PBEsol gives U2SiGeO7N (space group P1, no. 1) (two widely spaced dopants) a lattice constant a of 6.476 Å, a lattice constant b of 6.520 Å, a lattice constant c of 7.082 Å and a shortest distance between the two N atoms of 3.909 Å.
r2SCAN gives Sb substituting for Sn (11-fold site) in LaRhSn5 (space group P4/mmm) (1 in 20) (remark: doubtful: the cells may differ in a second way, such as a distortion that only some of them made, so their differences needn't come from the stated change) a substitution energy of 0.0 eV.
PBEsol+DMFT predicts that Ba3FeRuO8 (space group R3m, no. 160) has a largest lasting moment of a d shell in the paramagnet of 3.618 μB and a largest instantaneous moment of a d shell of 3.791 μB.
r2SCAN predicts that the point defect Pt_Pd in Y2PdAu3Al4 (space group P-4m2, no. 115) (1-in-4 replacement) has a substitution energy of -0.5 eV.